monoclinic ZrO2 in P21/c, Ir on Zr's site, charge +1, spin 1, about C1 symmetry, nucleus: Zr with 7 O at 2.04 to 2.39 Å, 3.37 Å from the atom with the most spin by HSE06 (remark: hardly checked against measurements for such a metal; the ground state is unsure; the isotropic part is numerically unsure by about 3 MHz; the isotropic part lacks core polarization) => isotropic hyperfine parameter a for zirconium-91 -8.49 MHz